First-principles data

formula, method, remark, result
BaNiO3(10-10) [P63/mmc]/K2SiF6(111) [Fm-3m] interface, r²SCAN+rVV10 with HSE06 band edges, -, valence band offset (BaNiO3 relative to K2SiF6) 4.09 eV; conduction band offset (BaNiO3 relative to K2SiF6) -2.91 eV
RbNdSe2(10-14) [R-3m]/RbTbSe2(10-14) [R-3m] interface, r²SCAN+rVV10 with HSE06 band edges, 4f levels left out, valence band offset (RbNdSe2 relative to RbTbSe2) -0.165 eV; conduction band offset (RbNdSe2 relative to RbTbSe2) -0.195 eV